A C atom (in C16H41N4Nb; bonded to 2 H, N and C; C-N 1.50 Å, C-C 1.51 Å) of reacted Nb(NtBu)(NEt2)3 (turned into C16H41N4Nb (with H2 from the slab, on O)) on (101) face of alpha-cristobalite SiO₂ carrying 4.9 hydroxyls per square nanometre as single silanols (0.61 nm⁻² coverage) was studied in r2SCAN+rVV10 (remark: other products may be lower), where its length of the shortest carbon–hydrogen bond equals 1.08 angstrom, its maximum bond distance r_max(C–H) equals 1.09 angstrom and its perpendicular height above the outermost heavy atom of the adsorbate-free substrate equals 1.2 angstrom. Within r2SCAN+rVV10, a C atom (bonded to 3 H and C) of intact adsorbed RuCpEt(CO)2 on adsorbate-free Ru(0001) (0.99 nm⁻² coverage) (remark: at best metastable, as a reacted form is lower) is found to have a length of the shortest carbon–hydrogen bond of 1.09 angstrom, a maximum bond distance r_max(C–H) of 1.10 angstrom, a d_C-C of 1.51 angstrom and a perpendicular height above the outermost heavy atom of the adsorbate-free substrate of 4.5 angstrom.